Compound  Space group  System  Theory  Density of states within about 0.4 eV of the Fermi level [states/eV per atom]
Ca2CuGa3Al4  P-4m2  neutral Ca vacancy, 30-atom cell  PBEsol  0.308